Crystal & Symmetry & System & Method & Remark & Highest zone-center phonon frequency [cm-1] \\
\hline
CsNaMg$_{2}$Sb$_{2}$ & P$\bar{3}$m1 & on the lattice of CsNaCd2Sb2 & SevenNet-l3i5 (machine-learned potential) & without LO-TO splitting & 205 \\
TiRh$_{2}$In & Fm$\bar{3}$m & - & PBEsol & without LO-TO splitting & 205 \\
LaAuZnGa$_{2}$ & I$\bar{4}$m2 & on the lattice of LaCuZnGa2 & HSEsol & without LO-TO splitting & 266 \\
Sr$_{3}$CaO$_{4}$ & Pm$\bar{3}$m & +0.5% uniaxial strain along [001] & r2SCAN & without LO-TO splitting & 348 \\